According to r²SCAN, TlAuI₂ (No. 12) (+1% uniaxial strain along [001]) (remark: without LO-TO splitting) has a highest-frequency Γ mode without LO–TO splitting of 197 1/cm.